First-principles data

1,3-C6H8 on PF3-precovered Rh(111) (3.0 nm⁻²) (1.01 nm² cell, chd: 1,3-cyclohexadiene) was studied in optB88-vdW//rev-vdW-DF2 (remark: the same calculation in rev-vdW-DF2 missed its lab check on clean surfaces), where its adsorption energy E_ads (negative = bound) equals -2.27 eV and its ΔΔE_ads vs. clean surface (positive = weaker binding) equals 0.04 eV.
HfI4 adsorbed on H-terminated Si(111), with one H on each top Si atom (intact molecule, surface coverage 0.87 nm^-2) was studied in r2SCAN+rVV10 (remark: not checked against measurements), where its adsorption energy (negative if bound) equals -0.41 eV.